{"compound": "silver(I) iodate (AgIO₃)", "space_group": "Pca2₁, no. 29", "system": "on the r2SCAN+rVV10 structure", "method": "G₀W₀@HSE06", "calculated E_g [eV]": 4.93, "experiment": "band gap 3.4 eV (approximate value)"}
{"compound": "AgCu₂PSe₄", "space_group": "I4̄2m, no. 121", "method": "GW (G₀W₀@r2SCAN)", "calculated E_g [eV]": 1.15}
{"compound": "Mg₀.₇₅Mn₀.₂₅Se", "space_group": "P6₃mc, no. 186", "system": "random substitutional alloy", "method": "hybrid DFT (HSE06)", "calculated E_g [eV]": 3.44}
{"compound": "CuSi2P3", "space_group": "Cc", "method": "GW (G₀W₀@r2SCAN)", "calculated E_g [eV]": 1.05}